Computed values

DD-PBE0 run on N on O's site in amorphous InGaZnO4, at an O site originally bonded to Zn at 1.97 Å, In at 2.06 Å, In at 2.20 Å, In at 2.21 Å (remark: a learned potential made the glass; not checked against measurements, and a related check on crystals missed; a single hole may be bound too weakly; one site in one model) finished: donor level (+/0) below Ec = 2.14 eV, acceptor level (0/-) below Ec = 1.54 eV, donor level (+/0) above Ev = 1.19 eV, acceptor level (0/-) above Ev = 1.79 eV
r²SCAN with HSE06 band edges + a polaron self-interaction correction run on rutile TiO2 (P42/mnm), Nb on Ti's site (remark: less sure for a partly filled d or f shell; the host's gap is unsure; this method missed its lab check) finished: donor level (+/0) above Ev = 3.21 eV, donor level (+/0) below Ec = 0.17 eV [observed: TiO2 (phase not stated): defect level below the conduction band = 0.05 eV (for Nb, donor, approximate ionization energy)]